At the DFT-r2SCAN level, hexagonal Pd2Sn in #194 shows a DOS near E_F (about ±0.2 eV) of 0.400 states/eV per atom.
According to vdW-DF3-opt2, monoclinic Cd2SnS3 in #15 (remark: doubtful: it includes the strain energy of another functional's geometry) has a formation energy per atom of -0.6 eV per atom.
According to PET-OMat-S (machine-learned potential), LaRh2Si2 in I4/mmm has a maximum zone-centre phonon frequency ω_max of the modelled cell of 337.2 1/cm.
According to MACE-MPA-0 (machine-learned potential), trigonal KNaMnCl6 in #149 has a stiffness matrix element C44 of 3.20 GPa, a Poisson's ratio (Voigt–Reuss–Hill average) of 0.296, a v_L (polycrystal) of 2.616 km s⁻¹, a polycrystalline transverse sound velocity of 1.409 km s⁻¹ and a Debye temperature (elastic) of 148.6 K.
At the DFT-HSE06 level, tetragonal HfMn2Zn3 in #123 (remark: not the ground state) shows a total magnetic moment per atom of 1.4 μB per atom.
At the SevenNet-0 (machine-learned potential) level, monoclinic Ba2InSnP in #11 (remark: without LO-TO splitting) shows a highest optical phonon frequency at Γ of 215 1/cm.
At the DFT-PBEsol level, monoclinic Zr4MnPdP2 in #6 shows a DOS near E_F (about ±0.2 eV) of 0.790 states/eV per atom, a spin polarization near the Fermi level of -5.46 % and a largest local magnetic moment (spin contribution) of 1.694 Bohr magnetons.
According to DFT-HSE06, delafossite YCuO2 in R-3m (+1.2% biaxial strain in the (10-10) plane) has a theoretical smallest valence-to-conduction band gap at the same k-point of 4.093 eV, a strain energy E_s of 3.249 meV per atom and a mean in-plane normal stress in the tension-positive convention of 3.056 GPa.